r2SCAN ΔSCF on r2SCAN+rVV10 geometries predicts that a surface Ta atom (bonded to 5 N, and to Si of the adsorbate; 0.6 Å below the adsorbate-free surface's top heavy atom) beside intact adsorbed SiCl4 on distorted form of the adsorbate-free c-TaN(100) surface (θ = 0.65 nm⁻²) (remark: its lab check passed, but had no case like this; the thin slab distorts; the surface is metastable, as it has a lower form; partly dissociated, with a bond stretched by over 18%; the slab is probably too thin, so it may be 0.4 eV off; at best metastable, as a reacted form is lower) has a XPS chemical shift of Ta 4f7/2 from the substrate component of -0.15 eV, a ΔBE_initial(Ta 4f7/2) vs. substrate peak of -0.21 eV and a final-state component of the Ta 4f7/2 CLS (referenced to the substrate line) of 0.06 eV.